Q: What does MACE-MPA-0 (machine-learned potential) give for monoclinic V$_2$SnO$_6$ (Cm, #8) (remark: doubtful: the cell and its end members may not have kept one structure)?
A: The energy of mixing from SnO2 and VO2 in the C2/m structure is 20.06 meV/atom.